Calculated properties

1. ordered In0.75Al0.25As in P-43m, Y_Al, ordered alloy, at the chemical-potential limit that minimizes the defect formation energy, μ_Y = -2.95 eV and μ_Al = -0.49 eV referenced to the elements: r2SCAN+rVV10 with HSE06 band edges (remark: not checked against measurements) formation energy at the VBM for charge state 0 1.66 eV, defect formation energy with EF halfway between the VBM and CBM 1.66 eV
2. ZrO2 (polar orthorhombic, Pca2_1) with Y on 6.25% of cation sites and O-site vacancies of which 1.56% of O sites are compensating and 3.12% uncompensated, σ = 0, one Zr30Y2O61 SQS supercell, coherent polarization reversal with polar/spacer layer exchange: PBEsol (remark: not checked against measurements; an electronic state is unsure) ΔE between final and initial polarization states, E_final − E_initial, with dopants kept on their original sites 11.1 meV per formula unit
3. gaseous NbCl2, name: niobium dichloride: binary-encounter-Bethe (BEB) theory on Hartree-Fock orbitals with an ωB97M-V threshold (remark: not checked against measurements; Hartree-Fock's electronic state may differ from DFT's) total ionisation cross section σ_ion for 70 eV electrons 11.0 Å², total ionisation cross section σ_ion for 100 eV electrons 10.5 Å², total ionisation cross section σ_ion for 200 eV electrons 8.17 Å², total ionisation cross section σ_ion for 500 eV electrons 4.72 Å², total ionisation cross section σ_ion for 1000 eV electrons 2.84 Å²
4. Si (silicon), (Pt_Si–H_i) defect complex, total magnetic moment 1 μB for q = 0 and 0 μB for q = -1: r2SCAN (remark: the spin is unsure) mass-weighted structural difference ΔQ = (Σ mi ΔR_i²)^½ between charge states 0 and -1 2.62 amu^½ Å, maximum atomic displacement between charge states 0 and -1 0.23 Å